DFT results

r2SCAN on HSE06 geometries predicts that W on Ge's site in rutile GeO2 in P42/mnm (charge +1, spin 1/2, about D2h symmetry, nucleus: O with 1 W at 1.92 Å and 2 Ge at 1.92 Å, 1.92 Å from the atom with the most spin, mean of 2 alike) has an e²qQ/h for ¹⁷O of 4.62 MHz and a N↑ − N↓ in the atom's Voronoi cell of -0.001 electrons.